| formula | space group | method | remark | formation energy from the elements [eV/atom] | experiment |
|---|---|---|---|---|---|
| Cr3W3B8 | P-1, no. 2 | BEEF-vdW | doubtful: it includes the strain energy of another functional's geometry | -0.35 | - |
| YTaN2O | Pnma, no. 62 | MACE-MPA-0 (machine-learned potential) | - | -2.00 | - |
| Au4InSb3O8 | R-3m, no. 166 | DFT-PBEsol | - | -0.74 | - |
| Sc3Hf4Zr4 | Immm, no. 71 | DFT-PBEsol | - | 0.04 | - |
| TaAl | P63/mmc, no. 194 | TM | doubtful: it includes the strain energy of another functional's geometry | -0.19 | TaAl (phase not stated): formation enthalpy = -19.2 kcal/mol (298 K) |
| scandium orthotantalate | P21, no. 4 | DFT-PBEsol | - | -3.28 | - |
| HfS2Br2 | C2/m, no. 12 | PET-OMat-S+D3(BJ) (machine-learned potential) | - | -1.41 | - |
| RbGaP | C2/m | DFT-HSE06 | - | -0.44 | - |
| Na2TeF6 | P312, no. 149 | DFT (LDA) | - | -2.58 | - |
| BaMgAuGa2 | Imm2, no. 44 | MS-PBEl | doubtful: it includes the strain energy of another functional's geometry | -0.54 | - |
| BaCu2P4 | Fddd, no. 70 | r2SCAN-L | doubtful: it includes the strain energy of another functional's geometry | -0.37 | - |
| CaPdAlSi2 | I-4m2, no. 119 | DFT-PBEsol | - | -0.67 | - |